Calculated properties

With ωB97M-V/C-PCM//B3LYP-D4, we obtain for the combined attack of HF and H3O⁺ on a GeCl(OH)2-OGeH3 cluster representing GeO2 with Ge–O bond rupture in aqueous medium (3 additional explicit water molecules, 1 M preassociated etchant, associative pathway) (remark: this method missed its lab check) a free energy of the pre-reaction complex with respect to the isolated reactants at 25 °C of 29.3 kJ mol⁻¹.